DFT results

Task: estimate the r2SCAN result for Ba3Ru2OsO9 (barium ruthenium osmium oxide) in R-3m.
Answer: average Bader charge of Ba 1.63 e, average Bader charge of Ru 1.62 e, average Bader charge of Os 2.09 e and average Bader charge of O -1.14 e

Q: What does r2SCAN give for intermetallic Mg6IrPt5 in P2/m?
A: The average Bader charge of Mg is 1.63 e, the average Bader charge of Ir is -1.72 e and the average Bader charge of Pt is -1.61 e.